Calculated properties

Zr2ZnN in R-3m, (11-20) surface, 4.9 Å film by PBEsol -> work function 3.5 eV
sinoite (Si2N2O), Sn_Si center, 1 in 16 by GW (G₀W₀@PBEsol) -> calculated widest gap near the Fermi level 6.192 eV, calculated gap between filled and empty levels 6.192 eV
HfTi4NbN6 in Pm, Sn_Ti center (site 4 of 4), 1 in 8 by r2SCAN+SOC -> density of states within about 0.4 eV of the Fermi level 0.391 states/eV per atom
Hf4TiC2N3 in Immm by PBEsol -> density of states within about 0.4 eV of the Fermi level 0.309 states/eV per atom
CuAuSn in F-43m, (110) surface, 4.3 Å film by HSE06 -> work function 4.2 eV
Ga6N5P in R3, P_Ga[0] center (site 4 of 4), 24-atom cell by LDA (remark: doubtful) -> calculated widest gap near the Fermi level 0.455 eV
Sr2PtNiO6 in R-3, (11-20) surface, 5.6 Å film by r2SCAN -> surface energy 1.0 J/m²
SrCa3Ge2 in Pmc21 by PET-OMat-S (machine-learned potential) -> bulk modulus 33 GPa